We ran r2SCAN on an ordered alloy with yttrium at a site fraction x = 1/8 on the aluminum sublattice of aluminium nitride (AlN) in P6_3mc (wurtzite phase, neutral Al7YN8 cell with P3m1 symmetry, sheared on the (10-10) plane in the [-12-10] direction, all other stresses relaxed to zero) and found that its distance between the Al-N neighbours that the load stretches most (at 17.5% shear strain) is 2.046 Å, its distance between the Al-N neighbours that the load stretches most (at 21% shear strain) is 2.077 Å, its distance between the Al-N neighbours that the load stretches most (at 24.5% shear strain) is 2.112 Å and its distance between the Al-N neighbours that the load stretches most (at 28% shear strain) is 2.136 Å.